Computed values

HfTaGe (P4/nmm), (001) surface, 7.4 Å thick film by HSE06 (remark: doubtful: it includes the strain energy of another functional's geometry) => surface energy 2.37 J/m2